In4NP2As (R3m, rhombohedral), at 6 GPa by rev-vdW-DF2 => computed band-gap energy 0.00 eV